DFT results

crystal, space group, case, method, result, observed
Hf3N4, No. 141, -, DFT-PBEsol, theoretical width of the largest electronic gap close to EF 0.780 eV; theoretical energy gap between occupied and unoccupied states 0.780 eV, "Hf3N4 (cubic (c-Hf3N4), I-43d): band gap 1.8 eV"
alpha-LiAlO2, R-3m, "(11-20) surface, 5.6 Å film", DFT-PBE, ionization energy 5.88 eV, -
(101) LaCo2As2 surface, No. 139, 3.8 Å film, PET-OMat-S (machine-learned potential), E_surf 0.95 J/m^2, -
(11-20) ordered In0.5Al0.5P0.5As0.5 surface, No. 160, 12.4 Å film, MACE-MPA-0 (machine-learned potential), E_surf 0.48 J/m^2, -
SrCaOsH6, No. 216, "point defect Ru_Os, 1 in 4", DFT-PBEsol, substitution energy -0.13 eV, -
Bi2Sb4Se3Te6, No. 12, "two-dimensional crystal, 1 layer", r²SCAN+D4, EA 4.23 eV, -
HfZr2Ni3Al3, No. 38, -, PET-OMat-S (machine-learned potential), formation enthalpy -0.65 eV atom⁻¹, -
Sn5GeC6, P31m, -, PET-OMAD-S+D3(BJ) (machine-learned potential), formation enthalpy 0.66 eV atom⁻¹, -